{"formula": "aqueous cleavage of the In-O bond of In(OH)2(H2O)-OZn(OH)(H2O)2 (a cluster model of an oxide of In, Ga, Zn or Sn, such as IGZO or ITO) by oxalic acid", "case": "3 additional explicit water molecules, 1 M etchant, pathway in which the metal first binds the incoming group", "xc": "ωB97M-V/SMD//B3LYP-D4", "remark": "this method missed its lab check; includes the metal's uptake of water; the metal may hold too few waters; forms with a further bridge, which can be much lower, were left out", "Eel(reactant complex) − Eel(separated reactants) [kJ mol⁻¹]": -155.2, "electronic energy change from the separated reactants to the first transition state (forming the In-O bond) [kJ mol⁻¹]": -141.6, "electronic energy of the first intermediate (bond intact, new non-water ligand on the metal) relative to the separated reactants [kJ mol⁻¹]": -169.1, "electronic energy of the second transition state (formation of the In–O bond) with respect to the isolated reactants [kJ mol⁻¹]": -140.4, "electronic energy ΔE of intermediate 2 measured from the isolated reactants, with the bond retained and a new non-aqua ligand on the metal [kJ mol⁻¹]": -188.3, "TS3 electronic energy (In-O bond breaks, vs. free reactants) [kJ mol⁻¹]": -134.2}
{"formula": "the aqueous cleavage of the Si-N bond of SiF3-NH2 (a cluster model of silicon nitride) by H3PO4", "case": "3 further explicit waters, etchant at 1 mol/L, associative path", "xc": "ωB97M-V/SMD//B3LYP-D4", "remark": "this method missed its lab check", "Eel(reactant complex) − Eel(separated reactants) [kJ mol⁻¹]": -28.8, "electronic energy of formation of the first intermediate (adduct) from the isolated reactants [kJ mol⁻¹]": -55.3, "electronic energy ΔE of the second TS (transfer of H) measured from the separated reactants [kJ mol⁻¹]": -49.7, "Eel(INT2, adduct) − Eel(separated reactants) [kJ mol⁻¹]": -111.4, "electronic energy of TS3 (Si–O bond formation) relative to separated reactants [kJ mol⁻¹]": -89.1, "IM3 adduct electronic energy (vs. free reactants) [kJ mol⁻¹]": -140.6}